First-principles data

| Crystal | Space group | Method | E_form [eV per atom] | experiment |
|---|---|---|---|---|
| LaBiTc2O10 | P1 | r²SCANh | -1.85 | - |
| ordered GaTe0.5Se0.5 | P6_3mc, #186 | r²SCAN+D4 | -0.52 | - |
| WYBaRbO6 | P4/nmm, #129 | r2SCAN | -3.00 | - |
| Cs4Hf3O9 | P-1, #2 | r2SCAN | -2.73 | - |
| ordered InTe0.125S0.875 | R3m, #160 | r²SCAN+rVV10 | -0.65 | - |
| MoHg3O6 | R-3, #148 | r²SCAN+U | -0.94 | - |
| Ba4As2Se | I-42d, #122 | r²SCAN+rVV10 | -1.69 | - |
| AlCsS2 | C2/c, #15 | r2SCAN | -1.54 | - |
| Pr2NiAs2 | P63/mmc | r2SCAN | -1.38 | - |
| nickel(II) chloride | P-3m1, #164 | HSE06+D3 | -1.32 | NiCl2 (CdCl2 type, R-3m): formation enthalpy = -305.5 kJ/mol |
| Ta3C2 | P-3m1, #164 | r2SCAN | -0.69 | - |
| W3RuP4 | Pm | r2SCAN | -0.39 | - |